Compound, Case, Theory, Remark, Result
TS1 for Si-Ge hydrolysis of Si(GeH3)(OH)2-GeH3 (SiGe cluster model) in water, "3 further explicit waters, in pure water, associative path; at this point: Si-O forms", B3LYP-D4/C-PCM, -, distance between the central Si and the leaving Ge 2.400 angstrom; imaginary-mode frequency νi (magnitude) 77 cm⁻¹; incipient Si–O bond length 2.190 angstrom; angle θ between the incipient bond and the bond to the leaving group (LG) 81 deg
the first transition state in the aqueous cleavage of the Si-Ge bond of Si(GeH3)(OH)F-GeH3 (a cluster model of SiGe) by HF, "3 further explicit waters, etchant at 1 mol/L, associative path; at this point: Si-F forms and 2 H transfers", B3LYP-D4/C-PCM, -, distance between the central Si and the leaving Ge 2.396 angstrom; imaginary-mode frequency νi (magnitude) 144 cm⁻¹; incipient Si–F bond length 2.247 angstrom; angle θ between the incipient bond and the bond to the leaving group (LG) 83 deg
first intermediate species in the splitting of the Si–Ge linkage of SiF3–Ge(SiH3)3 (a molecular cluster model of SiGe) by HF attack in water, "3 further explicit waters, etchant at 1 mol/L, associative path; at this point: adduct", B3LYP-D4/C-PCM, -, distance between the central Si and the leaving Ge 2.390 angstrom
second transition state in the aqueous oxidation of the Si-Ge bond of Si(GeH3)2(OH)-GeH3 (a cluster model of SiGe) by H2O2 with HCl, "3 further explicit waters, etchant at 1 mol/L, its parts already together, multistep oxidation; at this point: Si-O forms, Ge-O forms, Si-Ge breaks and O-O breaks", B3LYP-D4/C-PCM, a structure keeps a stray imaginary mode, distance between the central Si and the leaving Ge 2.490 angstrom; imaginary-mode frequency νi (magnitude) 482 cm⁻¹; incipient Si–O bond length 2.893 angstrom; angle θ between the incipient bond and the bond to the leaving group (LG) 101 deg
"first intermediate in the aqueous cleavage of the Si-Ge bond of SiH-Ge at a corner of a ten-atom cage cut from silicon and capped with H, as on a (111) face, with Si elsewhere (a cluster model of SiGe) by water", "3 further explicit waters, in pure water, associative path; at this point: adduct", B3LYP-D4/C-PCM, -, distance between the central Si and the leaving Ge 2.926 angstrom; new-bond length d(Si–O) 1.785 angstrom; angle between the newly bound group and the leaving group at the reaction center 176 deg
the first transition state in the aqueous oxidation of the Si-Ge bond of Si(OH)F2-GeH3 (a cluster model of SiGe) by H2O2, "3 further explicit waters, etchant at 1 mol/L, multistep oxidation; at this point: Si-O forms and H transfer", B3LYP-D4/C-PCM, -, distance between the central Si and the leaving Ge 2.399 angstrom; imaginary-mode frequency νi (magnitude) 389 cm⁻¹; incipient Si–O bond length 1.920 angstrom; angle θ between the incipient bond and the bond to the leaving group (LG) 86 deg
second intermediate along the reaction coordinate for Si–Ge cleavage by OH⁻ in water (SiGe modeled as a Si(GeH3)(SiH3)(OH)-GeH3 cluster), "3 further explicit waters, etchant at 1 mol/L, associative path; at this point: with the bond broken and a new group on the center", B3LYP-D4/C-PCM, -, distance between the central Si and the leaving Ge 4.118 angstrom
the transition state in the aqueous oxidation of the Si-Ge bond of SiH(GeH3)2-GeH3 (a cluster model of SiGe) by peracetic acid with HF, "3 further explicit waters, etchant at 1 mol/L, its parts already together, one-step oxidation; at this point: Si-O forms, Ge-O forms, Si-Ge breaks, O-O breaks and 2 H transfers", B3LYP-D4/C-PCM, -, distance between the central Si and the leaving Ge 2.481 angstrom; imaginary-mode frequency νi (magnitude) 537 cm⁻¹; incipient Si–O bond length 1.847 angstrom; angle θ between the incipient bond and the bond to the leaving group (LG) 76 deg